Simulation summary

When a neutral H interstitial in Ag5Cu6Al (Cm) (36-atom cell, from the pure elements) is calculated with DFT-PBEsol, the formation energy is 0.2 eV.
We ran DFT-PBEsol on the (010) surface of Ti4Fe2As3 (Amm2) (16.6 Å film) and found that its work function is 4.0 eV.
We ran DFT-HSE06 on a substitutional In impurity at the Tl site in TlC₄O₂F₂ (P1̄, triclinic) (1 in every 4 substituted) and found that its computed widest gap near the Fermi level is 3.125 eV and its computed gap between filled and empty levels is 3.125 eV.
We ran AM05 on a neutral Ni-on-Mg antisite defect in MgNi₃B (Pm3̄m, cubic) (35-atom supercell, referenced to the pure elements) (remark: doubtful: it includes the strain energy of another functional's geometry) and found that its formation energy is 1.7 eV.
When CsMoTeO₆ (P312, trigonal) is calculated with MVS, the density of states within about 0.2 eV of the Fermi level is 0.206 states/eV per atom.
When a substitutional Zr impurity at the In site in NaCl-type InP (1 in every 16 substituted) is calculated with DFT-r2SCAN, the density of states within about 0.4 eV of the Fermi level is 0.402 states/eV per atom.
When a 2D sheet of HfSn₂PtSe₈ (Cm, monoclinic) (layer count 1) is calculated with r²SCAN+D3(BJ), the cleavage energy is 0.3 J/m².
When a substitutional Fe impurity at the Cu site (next to 3 Ca and 6 Mg) in CaMgCu (P31m, trigonal) (1 in every 18 substituted) is calculated with DFT-r2SCAN, the density of states within about 0.4 eV of the Fermi level is 0.582 states/eV per atom, the spin polarisation near the Fermi level is -2.02 %, the net spin moment of the cell is 2.377 μB and the largest spin moment on one atom is 2.943 μB.
We ran DFT-PBEsol on a neutral O vacancy (4-fold site) in Cs₂U₂O₇ (C2/m, monoclinic) (simulation box of 33 atoms) (remark: doubtful: differences from other cells or methods may come from unequal k-meshes, smearings or other settings) and found that its largest spin moment on one atom is 0.752 μB.
We ran evGW@r²SCAN on MgZnS2 (P-4m2) (under +1.5% of biaxial strain in the (001) plane) and found that its computed widest gap near the Fermi level is 4.575 eV and its computed gap between filled and empty levels is 4.575 eV.
When Si substituting for Ge (site 2 of 2) in KNaAl2Ge2 (P4mm) (25% Si) is calculated with DFT-r2SCAN, the lattice constant a is 4.192 Å, the lattice constant c is 8.074 Å, the mean distance from the doped site to its 4 nearest neighbours is 2.556 Å and the change in volume per atom is -0.529 %.
When Mg₇Ga₄ (P6̄m2, hexagonal) is calculated with sX-LDA, the density of states within about 0.4 eV of the Fermi level is 0.295 states/eV per atom.